DFT results

RPBE predicts that Ru solute at the Σ3 (111)[1-10] STGB in fcc Rh (area per solute atom of 0.75 nm²) (remark: only its sign in r2SCAN was checked against measurements) has a change in ideal work of separation per segregant atom, Rice-Wang thermodynamic model, segregant at its most favourable site on either fracture surface (negative if embrittling) of -0.07 eV. RPBE gives Si-site As at the commensurate B20 CoSi(001)/TiN(111) heterointerface, Ti-terminated on the TiN side (one solute atom per 1.15 nm², with TiN strained 1.5% and -2.4% to fit a 6:15 surface-cell match at 0° rotation) (remark: the same calculation in r2SCAN missed its lab check; an idealized interface, with no sites tried inside the TiN; the interface was relaxed in a higher electronic state; the conductor would break within itself first) a Rice-Wang strengthening energy per solute atom (positive = strengthening, negative = embrittling), solute remaining on the CoSi surface of -0.76 eV. RPBE gives Cu at the coincidence interface of Al(111) with Al2-terminated α-Al2O3(0001) (one solute atom per 0.83 nm², with Al2O3 strained 2.8% and 2.8% to fit a 3:1 surface-cell match at 30° rotation) (remark: the same calculation in r2SCAN missed its lab check; an idealized interface, with no sites tried inside the Al2O3; the interface's composition is only metastable; the fracture surfaces are metastable; the conductor would break within itself first) an effect of solute on work of separation, per solute atom, Rice-Wang (positive = cohesion-enhancing, negative = embrittling), Al-side fracture surface carrying the solute of 0.08 eV. RPBE gives Sn at the symmetric [1-210] tilt grain boundary with (10-12) boundary plane in hcp Ru (area per solute atom of 0.69 nm²) (remark: only its sign in r2SCAN was checked against measurements) a change in ideal work of separation per segregant atom, Rice-Wang thermodynamic model, segregant at its most favourable site on either fracture surface (negative if embrittling) of -2.26 eV.